First-principles data

Compound & Symmetry & Case & Functional & Remark & Specific surface energy [J m⁻²] \\
\hline
In14 N16 W1 & Pmn2$_1$ & (0 1 0) facet & r²SCAN & - & 1.26 \\
Cu2 Hf3 Ir3 Sb3 Sc2 Sn2 & R3m & (0001) facet & r²SCAN & may be polar & 1.63 \\
MoN$_2$ (molybdenum dinitride) & P$\bar{6}$m2 & (10$\bar{1}$3) facet & r²SCAN & may be polar & 2.40 \\
In3 Pt2 & P$\bar{3}$m1 & (11$\bar{2}$0) facet & r²SCAN & - & 0.91 \\